crystal	space group	case	functional	remark	result	measured
zircon-type NbBO4	-	-	DFT (r2SCAN)	-	crystal density 5.23 g/cc; energy relative to the most stable decomposition products -53 meV/atom; cohesive energy of the solid 6.80 eV atom⁻¹	density = 5.27 g/cm³ (zircon type, X-ray density)
Tm2Pt4CdIn	P4/mmm	-	DFT-PBE	-	formation energy from the elements -0.90 eV atom⁻¹	-
scandium titanium aluminum carbide (ScTi2AlC4)	No. 71	-	DFT (r2SCAN)	-	magnetic moment per atom 0.00 μ_B/atom	-
scandium zinc germanide (Sc2ZnGe)	No. 225	-	DFT (r2SCAN)	-	compression modulus 86 GPa	-
chromium niobium nitride (CrNbN)	No. 129	treated as non-magnetic	DFT (r2SCAN)	-	crystal density 7.92 g/cc; cohesive energy of the solid 5.71 eV atom⁻¹; N(E_F) 0.368 per eV per atom	-
RbCuSb2Te4	P2/m	-	r²SCAN+rVV10	-	crystal density 5.71 g/cc; energy relative to the most stable decomposition products 39 meV/atom; cohesive energy of the solid 2.89 eV atom⁻¹	-
Sr3SnTeS7	No. 161	-	r²SCANh	-	formation energy from the elements -1.32 eV atom⁻¹	-
perovskite CrPuO3	-	-	r²SCAN+U	-	magnetic moment per atom 0.00 μ_B/atom	-
Tm2Pd3PtSn2	R3m	-	DFT-PBE	-	crystal density 11.77 g/cc; N(E_F) 0.45 per eV per atom	-
lithium samarium selenide (LiSmSe2)	No. 141	-	DFT (r2SCAN)	-	volume per atom 24.6 Å³ per atom	-
hP6-tungsten diboride	-	-	DFT-PBE	-	modulus of rigidity 260.3 GPa; E-modulus 611 GPa	-
thallium barium chloride (Tl3BaCl5)	No. 139	-	DFT (r2SCAN)	-	formation energy from the elements -1.74 eV atom⁻¹	-
sodium manganese fluoride (NaMnF4)	No. 15	-	r²SCAN+U	-	formation energy from the elements -2.90 eV atom⁻¹	-
CuNiO2	P21/m	-	DFT (r2SCAN)	-	volume per atom 9.5 Å³ per atom	-
sodium tantalate	No. 167	-	DFT (r2SCAN)	-	magnetic moment per atom 0.00 μ_B/atom	-
chalcopyrite-type copper iron selenide	-	-	r²SCAN+rVV10	-	maximum on-site magnetic moment 3.41 μB; saturation magnetization 0.00 T	-
uranium monosilicide	No. 62	-	DFT (r2SCAN)	-	magnetic moment per atom 0.00 μ_B/atom	-
zinc iron chromium oxide (ZnFe2CrO6)	No. 146	-	r²SCAN+U	-	maximum on-site magnetic moment 3.91 μB; saturation magnetization 0.23 T; lowest energy among non-FM spin configurations, referenced to FM -157 meV per magnetic atom	-
vanadium(III) oxyfluoride	No. 31	-	r²SCAN+rVV10	-	magnetic moment per atom 0.67 μ_B/atom	-
dysprosium magnesium silicide (Dy2MgSi2)	No. 127	-	DFT-PBE	4f moments left out	magnetic moment per atom 0.00 μ_B/atom	-
cesium barium iodide (CsBaI3)	No. 63	-	hybrid DFT (HSE06)	-	calculated direct band gap 4.81 eV	-
xenon tetrafluoride	No. 14	-	r²SCAN+D4	-	magnetic moment per atom 0.00 μ_B/atom	-
strontium silver silicide (SrAgSi)	No. 187	-	DFT (r2SCAN)	-	formation energy from the elements -0.35 eV atom⁻¹	-
ScHfTi2N5	Cm	-	DFT (r2SCAN)	-	formation energy from the elements -1.83 eV atom⁻¹	-